Within WC, Li2CoCrO4 [C2/m] (+1% uniaxial strain along [001]) is found to have a largest on-site spin moment of 2.480 Bohr magnetons. Mn2Ag2AsS6 [C2/m] (spins alternating (001) planes) was studied in GGA-PBEsol, where its density equals 4.692 g/cm³ and its average nearest-neighbour interatomic distance equals 2.290 Å.